crystal	case	functional	remark	log10(rate on oxidised TiN / rate on SiO₂) at 150 °C	log10(rate on oxidised TiN / rate on SiO₂) at 250 °C	log10(rate on oxidised TiN / rate on SiO₂) at 350 °C
TiN(111) bearing a full monolayer of O on the next N sites, one third of them capped with H, vs. amorphous SiO₂ at 4.1 OH/nm²	initial uptake of bis(tert-butylimido)bis(dimethylamido)molybdenum with no inhibitor, precursor partial pressure 10 Pa	transition-state theory on r2SCAN+rVV10 (no better than guessing on published processes)	this method missed its lab check on sticking probabilities; first steps on ideal surfaces, not a film's selectivity; one patch of a glass that a learned potential made; the slab has a lower form; this approach missed its lab check on selectivity; uptake on SiO2 may be too high; uptake on oxidised TiN may be too high	0.0	0.0	0.0